Ruddlesden-Popper Sr5Ti4O13 with 2 K for Sr and 2 Ta for Ti in 2 formula units, lowest arrangement found, stress-free, space group C2, the ideal Ruddlesden-Popper cell's axes a ≤ b, single domain at 0 K and fixed strain
functional: DFT-LDA
remark: the same calculation in r2SCAN+rVV10 missed its lab check; the cell is polar, so this may be a frozen ferroelectric's response
permittivity between fields of ±1 MV/cm (along b): 111
polarization induced by 1 MV/cm (along b): 9.75 μC/cm²
energy density stored at 1 MV/cm (along b): 4.25 J/cm³

perovskite SrHfO3 with 1 Ge for Hf in 8 formula units, stress-free, space group P-1, pseudocubic axes a ≤ b ≤ c, single domain at 0 K and fixed strain
functional: DFT (PBEsol)
remark: not checked against measurements; functionals give different space groups
permittivity between fields of ±1 MV/cm (along b): 33.5
polarization induced by 1 MV/cm (along b): 2.88 μC/cm²
energy density stored at 1 MV/cm (along b): 1.44 J/cm³

perovskite (SrHfO3)_8 cell with In occupying 1 and Ta occupying 1 of the Hf positions, lowest-energy configuration found, zero stress, SG P-1, pseudocubic a ≤ b ≤ c, single-domain, 0 K, strain held fixed
functional: DFT (PBEsol)
remark: not checked against measurements
permittivity between fields of ±1 MV/cm (along a): 34.0
polarization induced by 1 MV/cm (along a): 2.92 μC/cm²
energy density stored at 1 MV/cm (along a): 1.46 J/cm³

8-formula-unit BaZrO3 perovskite supercell with 1 In substituted for Zr and 1 F for O, minimum-energy configuration among those sampled, fully optimized, Pm symmetry, a ≤ b ≤ c in pseudocubic notation, monodomain, clamped-cell response at 0 K
functional: DFT-LDA
remark: not checked against measurements; the cell is polar, so this may be a frozen ferroelectric's response
permittivity between fields of ±1 MV/cm (along b): 44.9
polarization induced by 1 MV/cm (along b, in the stiffer sense): 3.89 μC/cm²
energy density stored at 1 MV/cm (along b, in the stiffer sense): 1.94 J/cm³
polarization induced by 1 MV/cm (along b, in the softer sense): 3.90 μC/cm²
energy density stored at 1 MV/cm (along b, in the softer sense): 1.91 J/cm³

16-formula-unit rock-salt MgO supercell with 4 B_Mg and 2 V_Mg, minimum-energy arrangement among those tried, cell and ions relaxed to zero stress, Cm, pseudocubic directions a ≤ b ≤ c, single-domain state, fixed cell, 0 K
functional: DFT (PBEsol)
remark: not checked against measurements; the rock-salt cell is partly reconstructed; r2SCAN+rVV10 misses the rise in permittivity seen in real (Be,Mg)O films
permittivity between fields of ±1 MV/cm (along c): 8.05
polarization induced by 1 MV/cm (along c): 0.62 μC/cm²
energy density stored at 1 MV/cm (along c): 0.31 J/cm³

a (001) superlattice of anatase TiO2 and HfO2, 5 and 1 cation planes in turn, stress-free, space group C2, the ideal anatase cell's axes a ≤ b, single domain at 0 K and fixed strain
functional: r2SCAN+rVV10 with PBEsol's Born charges and ε∞
remark: this method missed its lab check; functionals disagree on whether it's polar
permittivity between fields of ±1 MV/cm (normal to the layers): 23.2
polarization induced by 1 MV/cm (normal to the layers): 1.97 μC/cm²
energy density stored at 1 MV/cm (normal to the layers): 0.97 J/cm³